Computed values

| compound | space group | case | theory | remark | smallest-magnitude principal value of the ²⁷Al hyperfine tensor [MHz] | intermediate-magnitude principal value of the ²⁷Al hyperfine tensor [MHz] | ²⁷Al principal hyperfine constant A_ii (largest in magnitude) [MHz] |
|---|---|---|---|---|---|---|---|
| 2H-AlN | - | C interstitial (C_i), charge +1, spin 1/2, about Cs symmetry, nucleus: Al with 4 N at 1.86 to 1.90 Å, 4.46 Å from the atom with the most spin, mean of 2 alike | HSE06 | the isotropic part lacks core polarization | 5.64 | 5.80 | 7.30 |
| alpha-Al2O3 | R-3c | Mg on Al's site next to interstitial H, charge -1, spin 1/2, about C3 symmetry, nucleus: Al with 6 O at 1.88 to 1.97 Å and 1 H at 1.91 Å, 1.91 Å from the atom with the most spin | HSE06 | this charge is never the stable one; the isotropic part lacks core polarization | -22.7 | -32.3 | -32.3 |